DFT results

Task: estimate the MACE-MPA-0+D3(BJ) (machine-learned potential) result for a neutral Cl vacancy in AlCl3 (aluminum chloride) in R-3 (32-site supercell, μ_Al at the Al-rich limit).
Answer: E_form 0.30 eV

Task: estimate the r²SCAN+rVV10 result for a neutral O vacancy (next to 3 Pt) in a sheet of Pt3MnO8 (relative to the pure elements, supercell of 36 atoms) (remark: not the ground state).
Answer: E_form 2.13 eV

Q: What does DFT (PBEsol) give for neutral Se on the Rh site (4-fold site) in PdRh5Se8 in I-4m2 (relative to the pure elements, supercell of 28 atoms)?
A: The E_form is 1.53 eV.

Q: What does r²SCAN+SOC give for a neutral Zn-on-Ti antisite (site 2 of 5) in Ti12ZnGa3 in P4/mmm (32-atom cell, from the pure elements)?
A: The E_form is -0.05 eV.

Task: estimate the r2SCAN meta-GGA result for neutral Si on the Mn site in FeMnLaSi2 in I-4m2 (relative to the pure elements, supercell of 25 atoms) (remark: doubtful: the cell may not be fully relaxed).
Answer: E_form 0.49 eV

Q: What does PET-OMat-S (machine-learned potential) give for a neutral P-on-Ga antisite (site 1 of 2) in famatinite-type InGa3P4 in I-42m (32-atom cell, from the pure elements)?
A: The E_form is 2.38 eV.

Q: What does optB88-vdW give for neutral Mg on the Cu site (site 1 of 4) in Cu8YMg3 in P1 (relative to the pure elements, supercell of 36 atoms) (remark: doubtful: it includes the strain energy of another functional's geometry)?
A: The E_form is 0.78 eV.

Q: What does DFT-LDA give for a neutral H interstitial in La3CuN3 in P4/mmm (28-atom cell, from the pure elements) (remark: doubtful: it includes the strain energy of another functional's geometry)?
A: The E_form is -0.46 eV.